Formula  Space group  Case  Functional  Result  measured
ordered Ga1.5Al0.5NAs  Pm, no. 6  (001) in-plane biaxial strain of +2%  r2SCAN  average DOS within approximately ±0.2 eV of the Fermi level 0.018 states/eV per atom; strain energy Es 8.386 meV atom⁻¹; ⟨σ∥⟩ (tension positive) 4.021 GPa  -
MnB2  P6/mmm, no. 191  in the unit cell of NbB2  r2SCAN+SOC  net spin moment 1.14 μB/atom  unstrained MnB2 (AlB2 type, P6/mmm): saturation moment per atom 0.0833 μB (bulk magnetic measurements)